antimony-doped anatase TiO2 (I41/amd), 3.12% Ti-site substitution, 9.1×10²⁰ cm⁻³, periodic array of neutral dopants, at the undoped r2SCAN lattice, no spin-orbit coupling / r2SCAN (remark: not checked against measurements) / Fermi energy measured from the bottom of the conduction band for rigid filling of the undoped host bands with as many electrons 0.317 eV / N(E_F) of the undoped host with rigid bands filled to the same electron concentration 5.3e+21 per eV per cm³
bare Si(001)-2×1, band of the rock of SiH3 bonded to Si (one mode per cell) at the reacting site after the step Si2H6(g) → Si2H5* + H* (at the two atoms of one dimer (bare Si and bare C)), 2.4 nm² cell / r²SCAN+rVV10 (remark: the product may have lower forms) / relative weight of the specified vibration in the band 63 %
O/Ru(0001) at θ = 1/4 ML, hcp hollow sites, (2×2), band of the C-H stretch of CH bonded to two C and Pt (the higher in wavenumber of 2 such; 3 modes per cell) at the reacting site after the step Pt(MeCp)Me3 → Pt(MeCp)Me2* + Me*, 1.0 nm² cell / r²SCAN+rVV10 (remark: such values missed their lab check in r2SCAN+rVV10; the product may have lower forms) / harmonic vibrational frequency (intensity-weighted average) 3222 cm-1 / fundamental frequency in the Morse oscillator model 3097 cm-1 / harmonic wavenumber ν̃ of the deuterated analogue (D instead of H) 2387 cm-1
aqueous cleavage of the Sn-O bond of Sn(CH3)2(OH)-OSn(OH)2CH3 (a cluster model of a tin-oxo resist) by water, 3 further explicit waters, in pure water, hydrolysis / ωB97M-V/SMD//B3LYP-D4 (remark: this method missed its lab check; includes the metal's uptake of water; the metal may hold too few waters; forms with a further bridge, which can be much lower, were left out) / free energy of the pre-reaction complex with respect to the isolated reactants at 25 °C -4.5 kJ mol⁻¹ / Gibbs free energy of the product complex relative to the separated reactants at 25 °C 4.1 kJ mol⁻¹
orthorhombic HfO2 (Pca21), C_O–C_O pair, charge -1, spin 1/2, on the O site with 4 Hf at a mean 2.18 Å and the O site with 4 Hf at a mean 2.18 Å, about C1 symmetry, nucleus: Hf with 6 O at 2.04 to 2.26 Å and 1 C at 2.45 Å, 3.55 Å from the atom with the most spin, mean of 2 alike / DD-PBE0 on HSE06 geometries (remark: the electron may be partly the host's own) / Voronoi spin population of the atom 0.067 electrons
elementary step SiH4* → SiH3* + H* on the Si termination of TaSi2(10-12) at 17.7 nm⁻² Ta precoverage, 1.53 nm² cell / harmonic transition-state theory on optB88-vdW//rev-vdW-DF2 (remark: the same calculation in rev-vdW-DF2 missed its lab check on clean surfaces' barriers; the layer has a lower arrangement that the search missed) / log10 of the fraction of gas-phase collisions with the surface that lead to reaction at 300 °C 0.0
(10-10) α-quartz SiO2 bearing 7.6 vicinal OH groups per nm², etch step (*O)Si(OH)3 + H2O(g) → *OH + Si(OH)4(g) (H2O breaking the last Si-O back bond; once the site has reacted with 2 H2O), 1.31 nm² cell / transition-state theory on HSE06-D3(BJ)//r²SCAN+rVV10 with a CCSD(T) cluster correction (remark: r2SCAN+rVV10 missed its lab check on barriers) / log₁₀ of the barrier-crossing rate (s⁻¹ per free site) from the gas phase at 25 °C and 1 Torr -12.8 / log₁₀ of the barrier-crossing rate (s⁻¹ per free site) from the gas phase at 250 °C and 1 Torr -6.4 / log₁₀ of the barrier-crossing rate (s⁻¹ per free site) from the gas phase at 600 °C and 1 Torr -2.9 / base-10 logarithm of the first-order rate constant in s⁻¹ for reaction of the adsorbed reactant at 25 °C -12.7 / base-10 logarithm of the first-order rate constant in s⁻¹ for reaction of the adsorbed reactant at 250 °C -1.5 / base-10 logarithm of the first-order rate constant in s⁻¹ for reaction of the adsorbed reactant at 600 °C 4.5
gas-phase reaction BMe2(O2CH) → BMe2 + O2CH / a collision-limit estimate on CCSD(T)//PBE0-D3(BJ) (remark: not checked against measurements; a large T1 diagnostic; the program warned about an electronic state) / log10 of an upper bound on the high-pressure rate constant in s⁻¹ at 200 °C -41.2 / log10 of an upper bound on the high-pressure rate constant in s⁻¹ at 300 °C -30.4 / log10 of an upper bound on the high-pressure rate constant in s⁻¹ at 400 °C -22.8
a-InGaZnO4 (cooling rate 3 K/ps), O atom (bonded to 1 In and 2 Ga; 3.45 Å from the defect) at interstitial H (charge +1; as a hydroxyl; nearest metals In at 2.6 Å, In at 2.6 Å, In at 2.6 Å, Zn at 2.7 Å and Zn at 3.0 Å) / r2SCAN (remark: not checked against measurements; a learned potential made the glass; without the cell's charged background, about 0.2 eV higher per unit of positive charge; with the core hole its sign may differ) / O 1s binding energy shift in the initial-state approximation, relative to the O mean in the pristine film 0.36 eV / defect-induced initial-state shift in the O 1s binding energy of the same atom 0.30 eV
Ta(CH3)2(NH3)Cl2(ads) → Ta(CH3)(NH3)Cl2(ads) + CH3(ads) on ε-TaN(10-11) (N termination) / RPBE//rev-vdW-DF2 (remark: this method puts whole depositions too far uphill) / energy change of the surface reaction, each species adsorbed on its own -0.80 eV
reaction AlH3(N(CH3)3)* → AlH2(N(CH3)3)* + H* on Al-terminated RuAl(100) precovered with 13.0 F per nm², 1.07 nm² cell / harmonic transition-state theory on RPBE//rev-vdW-DF2 (remark: the layer rearranges into a higher form than its reference, and a lower one may exist; an adsorbed state may be short-lived; the surface itself rearranges; no saddle, as the path falls straight to the products; may be too fast, as any rise to the separated fragments isn't counted) / log10 of the forward rate constant in s⁻¹ at 200 °C 13.0 / log10 of the forward rate constant in s⁻¹ at 300 °C 13.1 / log10 of the forward rate constant in s⁻¹ at 400 °C 13.1
gas-phase protolysis Sc(MeCp)3 + N2H4 → Sc(NH2NH)(MeCp)2 + MeCpH, MeCpH: 1-methylcyclopentadiene / ωB97X-D3(BJ) / reacting Sc-C bond length in reactant 1 2.50 Å / Mayer bond order (MBO) of the reactive Sc–C bond in the first reactant 1.63 / Hirshfeld charge of Sc in the first reactant 0.42 e / length of the hydrogen–nitrogen bond that reacts in the second reactant 1.02 Å / Mayer bond order (MBO) of the reactive H–N bond in the second reactant 0.99
the aqueous cleavage of the Si-O bond of Si(NH2)2(OH)-OSiH3 (a cluster model of silicon oxynitride) by two HF, 3 further explicit waters, etchant at 1 mol/L, its parts already together, associative path / r²SCAN-D4/SMD//B3LYP-D4 (remark: this method missed its lab check; the change with temperature is unreliable; probably overstates the barrier, as another protonated group would leave first) / lg(k/s⁻¹) per bond from Eyring theory at 80 °C and c(preassociated etchant) = 1 mol/L 0.5
interstitial H near the HfO2–GaAs(001) interface (Ga-terminated GaAs), 0.7 Å into the amorphous HfO2 from interface 2, the lower cation-terminated (001) face of GaAs against HfO2, bonded to 1 O at charge +1, bonded to 1 O at charge -1 / TASK (remark: one site in one model; a metastable level in HSE06; the H stays a proton, with its electrons on the stack's own atoms; the same calculation in HSE06 missed its lab check) / 0/-1 trap level above the GaAs valence band edge 0.93 eV
Ru(cymene)(tmm) + CH3 → Ru(cyclo[C(CH(CH3)2)CHCHC(CH2)CHCH])(tmm) + CH4 (gas-phase abstraction), cymene: p-cymene, tmm: trimethylenemethane / transition-state theory with Eckart tunneling on r²SCAN-D4//ωB97X-D3(BJ) (remark: not checked against measurements) / decadic logarithm of the reaction rate constant in cm³ per molecule per second at 100 °C in the high-pressure limit -17.5 / decadic logarithm of the reaction rate constant in cm³ per molecule per second at 200 °C in the high-pressure limit -16.9 / decadic logarithm of the reaction rate constant in cm³ per molecule per second at 300 °C in the high-pressure limit -16.3 / decadic logarithm of the reaction rate constant in cm³ per molecule per second at 400 °C in the high-pressure limit -15.9
Ge–N bond cleavage in GeF3-NH2 (a cluster model of an oxidized germanium nitride surface) by HCl in aqueous solution, 3 further explicit waters, etchant at 1 mol/L, its parts already together, associative path / B3LYP-D4/C-PCM (remark: this method missed its lab check) / free energy difference at 25 °C between the two points that fix the ωB97M-V barrier (upper minus lower) 84.8 kJ mol⁻¹
bare GaAs(110), reaction Ti(NMe2)4 → Ti(NMe2)3* + NMe2* (dissociative adsorption), 1.35 nm² cell / r²SCAN+rVV10 / r(Ti-As), bond formed, in the product geometry 2.58 Å / r(N-Ga), bond formed, in the product geometry 1.86 Å
zincblende GaP (F-43m), Ni_Ga defect, net spin 3 μB at charge 0 and 2 μB at charge -1 / HISS (remark: such values missed their lab check) / vertical PL energy, conduction band electron captured by the defect at q = 0 2.14 eV / vertical electron photoionization energy of the defect in charge state -1 2.47 eV / vertical emission energy for radiative hole capture at charge state -1 0.07 eV / vertical photoionization energy for hole emission from charge state 0 0.40 eV
the aqueous cleavage of the Si-Ge bond of Si(OH)3-GeH3 (a cluster model of SiGe) by OH⁻ with N(CH3)4⁺, 3 further explicit waters, etchant at 1 mol/L, its parts already together, associative path / ωB97M-V/SMD//B3LYP-D4 (remark: this method missed its lab check; ωB97M-V's barriers for Ge and SiGe are far above those from measured etch rates) / free energy of activation ΔG_act (25 °C, max. rise from reactants or any prior minimum) 56.0 kJ mol⁻¹ / lg(k/s⁻¹) per bond from Eyring theory at 25 °C and c(preassociated etchant) = 1 mol/L 3.0
hydrogenated a-C containing 36 atom % H (C96H54 supercell), reaction C=C + HCl → C(Cl)-CH of one molecule with one C=C bond, at one 1.32 Å bond picked as typical, with the attacked C bonded to 3 C, and the double bond's other C to 1 H and 2 C at angles of 117° and 122° to the bond / PBE0-D3(BJ) on r²SCAN+rVV10 geometries (remark: not checked against measurements; the glass is a bond-switching model) / energy of the unreacted molecule adjacent to the bond vs. the isolated molecule and guest-free glass 0.98 eV
a-SiCN:H with 21 at.% H (modeled as Si46N32C26H28), reaction Si-N + HCl → Si-Cl + H-N of one molecule with one Si-N bond, at one 1.73 Å bond picked as typical, with the attacked Si bonded to 2 N and 2 C, and the leaving N to 3 Si at angles of 121° and 122° to the bond / PBE0-D3(BJ) on r²SCAN+rVV10 geometries (remark: the glass is a bond-switching model; this glass's gap and easiest reactions may be those of defects; the attacked bond doesn't fully break) / calculated supercell bandgap at the Γ point in the transition state 4.60 eV / calculated E_g (supercell, Γ, product state) 4.68 eV
Ge(100)-(2×1), with one I on each dimer atom, etch step (*Ge)2(*GeI)GeI + I(g) → (*Ge)2GeI2 + *GeI• (I• breaking the Ge-Ge dimer bond), 1.28 nm² cell / rev-vdW-DF2//r²SCAN+rVV10 (remark: r2SCAN+rVV10 missed its lab check on barriers; a barrierless path may exist; its electronic state is in doubt; semilocal DFT tends to lower or remove radicals' barriers; the product isn't quite the equation's) / reverse activation barrier relative to an intermediate 0.39 eV
α-Al2O3 (R-3c), Rh on Al's site, charge -1, spin 1/2, about C1 symmetry, nucleus: O with 4 Al at 1.81 to 2.01 Å, 4.27 Å from the atom with the most spin / r²SCAN on HSE06 geometries (remark: the sign means little, as η is near 1) / ¹⁷O quadrupole coupling constant 2.07 MHz
the reaction WCl6* → WCl5* + Cl* on Si-terminated tetragonal WSi2(112) precovered with 4.8 CH3 per nm², 1.24 nm² cell / RPBE//rev-vdW-DF2 (remark: the barrier may be too high, as the path starts above the reactants' lowest state; the layer rearranges into a higher form than its reference, and a lower one may exist; any barrier to entering the layer is left out) / E_TS relative to the gas-phase reactant 0.83 eV